[r²SCAN] hcp La: average atomic basin volume of lanthanum from Bader analysis = 39.1 Å3
[r²SCAN+rVV10] Bi2Mg [Cmcm, no. 63]: Re εr at 633 nm wavelength = -21, imaginary part of the dielectric function at 633 nm = 20
[r²SCAN] HfNiRhPt [Pmmm]: imaginary dielectric function ε2 (interband only) at 3 eV = 27, imaginary dielectric function ε2 (interband only) at 5 eV = 9.1
[r²SCAN+U+rVV10] IrNiKCl6 [P312, no. 149]: Ni-projected spin moment magnitude from a calculation with spin-orbit coupling = 1.68 Bohr magnetons, total spin magnetization with SOC = 2.00 μB per formula unit
[r²SCAN] TlAsBr4 [C2/c, no. 15]: r²SCAN energy gap without spin-orbit interaction = 2.34 eV
[r²SCAN] In2GeF6 [Fm-3m, no. 225]: calculated smallest direct band-gap energy Eg,dir = 3.88 eV
[r²SCAN] GaCu2Pd4Sr [R-3m, no. 166]: Cu quadrupolar coupling constant CQ (absolute value) = 10.7 MHz, max. NQR freq. (Cu) = 5.37 MHz, Vzz(Ga) = -2.25 ×10²¹ V/m², ηQ(Ga) = 0.00, Ga quadrupolar coupling constant CQ (absolute value) = 9.31 MHz, max. NQR freq. (Ga) = 4.66 MHz
[HSE06] OsTlO4 [I41/a, no. 88]: magnitude of the largest Os magnetic moment within atomic spheres = 0.31 Bohr magnetons